triclinic RuIrTaSe₆ (#2)
functional: r2SCAN+rVV10
average volume per atom: 21.6 Å³/atom